Simulation summary

Within transition-state theory on rev-vdW-DF2//r2SCAN+rVV10, the reaction O-H* + Hf(NMe2)4 → O-Hf(NMe2)3* + HNMe2 (Hf(NMe2)4 = tetrakis(dimethylamido)hafnium) at a full inhibitor layer of 1,3-dimethylimidazol-2-ylidene (bound by IMe + H* → C5H9N2*; 0.8 per nm²) on amorphous HfO2 with 6.7 OH/nm² (1.19 nm² periodic slab, gas held at 10 Pa) (remark: not checked against measurements; one patch of a glass that a learned potential made; with estimated vibrations) is found to have a log10(k_rev/s⁻¹) at 250 °C of 4.1, an E_a for desorption of the gaseous product (Arrhenius, 250 °C) of 0.77 eV, a log10 k in s⁻¹ for the product desorption step at 250 °C of 11.8 and a log10 of the reaction probability per surface collision at 250 °C of 0.0. C in Fd-3m (under equibiaxial tensile strain in the (111) plane, relaxed along the normal) was studied in r²SCAN, where its relative volume change at 24% biaxial strain equals 51.4 % and its relative volume change at 26% biaxial strain equals 56.2 %. An N atom (bonded to C and W) of intact adsorbed W(NtBu)2(NMe2)2 on bare alpha-Al2O3 (0001) (surface coverage 0.73 nm⁻²) was studied in r2SCAN+rVV10, where its length of the N–C bond equals 1.46 Å, its length of the N–W bond equals 1.75 Å and its vertical distance above the highest heavy atom of the adsorbate-free surface equals 3.8 Å. B on Si's site next to interstitial Cu in α-quartz SiO2 in P3221 (charge +1, C1 symmetry, local vibrational mode: the 3rd highest of 3, in a phonon gap) was studied in r²SCAN, where its normalized kinetic energy distribution (KED) weight in the mode for a neighboring O atom 1.59 Å away from the defect's B equals 0.05, its normalised kinetic energy distribution (KED) weight of the Si atom contributing 3rd most to the mode out of 3 nearby equals 0.02 and its polar angle θ of the displacement relative to c (defect B) equals 32 °.